r²SCAN run on triclinic EuBO₃ finished: highest magnetic moment on any atom = 5.97 μB, saturation magnetization = 1.18 T, energy gain of the FM state over the most stable alternative spin configuration = 2 meV per magnetic atom